Simulation summary

Crystal & Symmetry & Method & Magnetic moment per atom [μB/atom] \\
\hline
MnCo & P4/mmm, tetragonal & GGA-PBEsol & 0.38 \\